We ran ωB97M-V without VV10//ωB97X-D3(BJ) on gaseous InBr3(C2H4) (name: tribromo(ethylene)indium) (remark: not checked against measurements) and found that its mean static electronic polarizability ⟨α⟩ is 19.0 Å^3.